First-principles data

At the transition-state theory on HSE06-D3(BJ)//r²SCAN+rVV10 level, the reaction [C7H5O2]* + Ru(EtCp)2 → EtCp* + [C7H5O2]Ru(EtCp) (Ru(EtCp)2 = bis(ethylcyclopentadienyl)ruthenium) at a full inhibitor layer of benzoic acid (bound by PhCOOH + OH* → C7H5O2* + H2O; 0.7 per nm²) on methylated amorphous SiO2 (a model of SiOCH), with 2.8 Si-CH3 and 1.4 OH per nm² (1.45 nm² cell, gas at 10 Pa) (remark: not checked against measurements; a higher saddle may lie on the way; from a constrained structure, not a true saddle; one patch of a glass that a learned potential made; the slab may have a lower form; with estimated vibrations) shows a log10 of the net rate per site in s⁻¹ at 150 °C, ignoring competing reactions of -41.9, a log10 of the net rate per site in s⁻¹ at 250 °C, ignoring competing reactions of -34.1 and a log10 of the net rate per site in s⁻¹ at 350 °C, ignoring competing reactions of -28.8.